First-principles data

We ran r²SCAN on the hcp-Ru Σ7 (0001) twist GB with Ni at the boundary (substitutional at Ru site, 2.26 solute atoms/nm²) (remark: the solute changed the boundary's structure) and found that its nearest-neighbor Ni-Ru distance (shortest) is 2.42 Å, its Bader charge on the nickel solute is 0.00 e and its normal expansion relative to the clean grain boundary is -0.02 Å.